First-principles data

formula; system; theory; remark; result
surface step MoO2Cl2* + H* → MoO2Cl* + HCl* on the Si-terminated Mo3Si(110) surface carrying 14.8 preadsorbed H per nm²; lateral cell area: 1.35 nm²; harmonic transition-state theory on RPBE//rev-vdW-DF2; "the layer rearranges into a higher form than its reference, and a lower one may exist; an adsorbed state may be short-lived; may be too fast, as any rise to the separated fragments isn't counted"; "log10 k_fwd (s⁻¹ per site, unit coverages) at 200 °C 6.8; log10 k_fwd (s⁻¹ per site, unit coverages) at 300 °C 8.1; log10 k_fwd (s⁻¹ per site, unit coverages) at 400 °C 9.0"
loss of one H atom from adsorbed CH2N to the surface, forming HCN* and H*, on Al-terminated NiAl(100); -; harmonic transition-state theory on optB88-vdW//rev-vdW-DF2; "the same calculation in rev-vdW-DF2 missed its lab check on barriers; the barrier may be too low, as DFT didn't follow the whole path"; "log10 of the forward rate constant in s⁻¹ at 200 °C 7.4; log10 of the forward rate constant in s⁻¹ at 300 °C 8.4; log10 of the forward rate constant in s⁻¹ at 400 °C 9.2; log10 of the reverse rate constant in s⁻¹ at 300 °C, per site at unit coverages 5.0"
elementary step chd* → cyclo[CH2CHCHCHCHCH]* + H* on Rh(111) with coadsorbed CO at 7.9 per nm²; 1.01 nm² cell, chd: 1,3-cyclohexadiene; harmonic transition-state theory on rev-vdW-DF2; this method missed its lab check on clean surfaces' barriers; "log10 of the forward rate constant in s⁻¹ at 200 °C 10.7; log10 of the forward rate constant in s⁻¹ at 300 °C 11.0; log10 of the forward rate constant in s⁻¹ at 400 °C 11.3; log10 of the reverse rate constant in s⁻¹ at 300 °C, per site at unit coverages 7.9"
reaction Al(N(CH3)2)3* → Al(N(CH3)2)2* + N(CH3)2* on Al/Sc-terminated Al3Sc(111) precovered with 2.5 (Cp) per nm²; lateral cell area: 2.03 nm²; harmonic transition-state theory on rev-vdW-DF2; "this method missed its lab check on clean surfaces' barriers; the surface itself rearranges; may be too fast, as any rise to the separated fragments isn't counted"; "log10 of the forward rate constant in s⁻¹ at 200 °C 5.8; log10 of the forward rate constant in s⁻¹ at 300 °C 7.1; log10 of the forward rate constant in s⁻¹ at 400 °C 8.1; common logarithm of the reaction probability per surface collision from the gas phase at 300 °C, layer blocking not included -5.2"
cyclo[CH2CH2CH2CH2CH2CH2CH2CH]* → cyclo[CH2CH2CH2CH2CH2CH2CHCH]* + H* on Pt(111); -; harmonic transition-state theory on RPBE//rev-vdW-DF2; -; "log10 of the forward rate constant in s⁻¹ at 200 °C 7.7; log10 of the forward rate constant in s⁻¹ at 300 °C 8.7; log10 of the forward rate constant in s⁻¹ at 400 °C 9.4; log10 of the reverse rate constant in s⁻¹ at 300 °C, per site at unit coverages 5.1"
cyclo[C(CH3)(SiCl3)CHCHCHCH]* → cyclo[C(CH3)(SiCl2)CHCHCHCH]* + Cl* on the Si-terminated ZrSi2(021) surface (axes c < a < b); -; harmonic transition-state theory on RPBE//rev-vdW-DF2; the reactant is unbound in this method, so this means little; "log10 of the forward rate constant in s⁻¹ at 200 °C -2.1; log10 of the forward rate constant in s⁻¹ at 300 °C 0.5; log10 of the forward rate constant in s⁻¹ at 400 °C 2.4"
reaction Hf(CpH)Cl2* → HfCl2* + CpH* on Hf/N-terminated HfN(100); -; harmonic transition-state theory on r2SCAN+rVV10//rev-vdW-DF2; "the same calculation in rev-vdW-DF2 missed its lab check on barriers; only an estimate, as no saddle converged"; "log10 of the forward rate constant in s⁻¹ at 200 °C 2.7; log10 of the forward rate constant in s⁻¹ at 300 °C 4.4; log10 of the forward rate constant in s⁻¹ at 400 °C 5.6; log10 of the reverse rate constant in s⁻¹ at 300 °C, per site at unit coverages 7.9"
the reaction CHOH* → HCO* + H* on Mo/Si-terminated tetragonal MoSi2(110); -; harmonic transition-state theory on r2SCAN+rVV10//rev-vdW-DF2; the same calculation in rev-vdW-DF2 missed its lab check on barriers; "log10 of the forward rate constant in s⁻¹ at 200 °C 9.4; log10 of the forward rate constant in s⁻¹ at 300 °C 10.0; log10 of the forward rate constant in s⁻¹ at 400 °C 10.4; log10 of the reverse rate constant in s⁻¹ at 300 °C, per site at unit coverages 0.0"
dissociation of adsorbed SiI3OC(CH3)(CHC(CH3)(O)) into adsorbed SiI2OC(CH3)(CHC(CH3)(O)) and an adsorbed I atom on the Co/Si-terminated (110) surface of CoSi2; -; harmonic transition-state theory on rev-vdW-DF2; "this method missed its lab check on barriers; a lower, chelated state may have been missed; the saddle has no imaginary mode on a rigid slab"; "log10 of the forward rate constant in s⁻¹ at 200 °C 10.6; log10 of the forward rate constant in s⁻¹ at 300 °C 11.0; log10 of the forward rate constant in s⁻¹ at 400 °C 11.3"
reaction Ru(C2H5)Cp(CO)2* → Ru(C2H5)Cp(CO)* + CO* on Ru(10-15) precovered with 8.9 O per nm²; lateral cell area: 1.69 nm²; harmonic transition-state theory on optB88-vdW//rev-vdW-DF2; "the same calculation in rev-vdW-DF2 missed its lab check on clean surfaces' barriers; the layer rearranges into a higher form than its reference, and a lower one may exist; the layer has a lower arrangement that the search missed; the barrier may be too high, as the path starts above the reactants' lowest state; the search may have missed a lower arrangement of the layer; may be too fast, as any rise to the separated fragments isn't counted"; "log10 of the forward rate constant in s⁻¹ at 200 °C 5.9; log10 of the forward rate constant in s⁻¹ at 300 °C 7.0; log10 of the forward rate constant in s⁻¹ at 400 °C 7.9"
reaction TiCpCl3* + SiCl3* → TiCpCl2* + SiCl4* on Si/Ti-terminated Ti5Si3(0001); -; harmonic transition-state theory on RPBE//rev-vdW-DF2; "the program warned about an electronic state; close to its periodic image, so may depend on the cell's size; only an estimate, as no saddle converged"; "log10 k_fwd (s⁻¹ per site, unit coverages) at 200 °C -10.4; log10 k_fwd (s⁻¹ per site, unit coverages) at 300 °C -6.2; log10 k_fwd (s⁻¹ per site, unit coverages) at 400 °C -3.2"
*N2O → *NO + *N on CO*-precovered Ir(111), 7.8 CO* nm⁻²; lateral cell area: 1.03 nm²; harmonic transition-state theory on RPBE//rev-vdW-DF2; "the layer rearranges into a higher form than its reference, and a lower one may exist; the barrier may be too high, as the path starts above the reactants' lowest state; the reactant is unbound in this method, so this means little"; "log10 of the forward rate constant in s⁻¹ at 200 °C 7.7; log10 of the forward rate constant in s⁻¹ at 300 °C 8.7; log10 of the forward rate constant in s⁻¹ at 400 °C 9.4"